Simulation summary

Al1 Ir2 Mo1 (P4/mmm), Ru at the Ir position, 1 in 16 / DFT-r2SCAN / lattice parameter a 2.840 Å / unit cell dimension c 6.982 Å / mean distance between the dopant and its 12 nearest neighbours 2.707 Å / volume change per atom -0.077 %
perovskite YTiO3 (Pnma), Gd substituting for Y, 1 in 8 / DFT-PBEsol / lattice parameter a 5.646 Å / unit-cell parameter b 7.583 Å / unit cell dimension c 5.274 Å / mean distance between the dopant and its 8 nearest neighbours 2.458 Å / volume change per atom 0.229 %
Ag1 Pd9 Zn2 (P4/mmm) / DFT-r2SCAN / lattice parameter a 3.918 Å / unit cell dimension c 11.57 Å
Rh3 W1 (P63/mmc), Ag at the Rh position, 1 in 18 / DFT-PBEsol / lattice parameter a 5.456 Å / unit cell dimension c 4.344 Å / mean distance between the dopant and its 12 nearest neighbours 2.734 Å / volume change per atom 0.842 %
LiBeN (P21/c) / DFT-HSE06 / lattice parameter a 4.508 Å / unit-cell parameter b 4.710 Å / unit cell dimension c 5.763 Å / density ρ 1.988 g/cc / mean nearest-neighbour (NN) spacing 1.763 Å / β angle of the conventional unit cell 125.1 deg
Co6Al5CdSi3 (P31m), middle pair / DFT-r2SCAN / lattice parameter a 6.709 Å / unit cell dimension c 10.07 Å / minimum Cd–Cd separation 3.874 Å
Co7 Ge3 Si1 (P3m1), Ni at the Co position (next to 6 Co, 2 Ge and 3 Si), 1 in 21 / DFT-r2SCAN / lattice parameter a 3.913 Å / unit cell dimension c 9.941 Å / mean distance between the dopant and its 11 nearest neighbours 2.481 Å / volume change per atom -0.211 %
thortveitite-type Sc2Ge2O7, Mn at the Ge position, 1 in 6 / DFT-HSE06 / lattice parameter a 6.463 Å / unit-cell parameter b 8.725 Å / unit cell dimension c 4.968 Å / mean distance between the dopant and its 4 nearest neighbours 1.787 Å / volume change per atom 0.028 %
Pt2Ag3 (R-3m), Zn substituting for Ag (next to 6 Ag and 6 Pt), 1 in 21 / DFT-r2SCAN / lattice parameter a 2.807 Å / unit cell dimension c 35.36 Å / mean distance between the dopant and its 12 nearest neighbours 2.796 Å / volume change per atom -0.572 %
Ga1 In5 P4 Sb2 (Cm), Pb at the In position (site 2 of 5), 1 in 15 / DFT-r2SCAN / lattice parameter a 15.94 Å / unit-cell parameter b 4.268 Å / unit cell dimension c 10.23 Å / mean distance between the dopant and its 4 nearest neighbours 2.821 Å / volume change per atom 0.911 %
B1 S2 (P21/c), C at the B position (site 2 of 2), 1 in 8 / r²SCAN+D3(BJ) / lattice parameter a 6.841 Å / unit-cell parameter b 10.45 Å / unit cell dimension c 7.707 Å / mean distance between the dopant and its 3 nearest neighbours 1.706 Å / volume change per atom -0.921 %
Ga4 Ge1 Sr2 Zn3 (P-4m2) / DFT-r2SCAN / lattice parameter a 4.359 Å / unit cell dimension c 10.76 Å
stannite Cu2CdGeTe4, Tl at the Cd position, 1 in 4 / DFT-r2SCAN / lattice parameter a 6.231 Å / unit cell dimension c 11.97 Å / mean distance between the dopant and its 4 nearest neighbours 2.983 Å / volume change per atom 1.402 %
3R-MoS2 (R3m), Y at the Mo position, 1 in 12 / r²SCAN+D3(BJ) / lattice parameter a 3.239 Å / unit cell dimension c 18.14 Å / mean distance between the dopant and its 6 nearest neighbours 2.621 Å / volume change per atom 2.641 %
A15 V3Ir, Pb at the Ir position, 25% Pb / DFT-r2SCAN / lattice parameter a 4.819 Å / mean distance between the dopant and its 12 nearest neighbours 2.777 Å / volume change per atom 3.976 %
C6 Mn23 (Fm-3m), Pt at the Mn position (3-fold site), 1 in 23 / DFT-PBEsol (remark: doubtful) / lattice parameter a 10.32 Å / mean distance between the dopant and its 3 nearest neighbours 2.219 Å / volume change per atom 2.232 %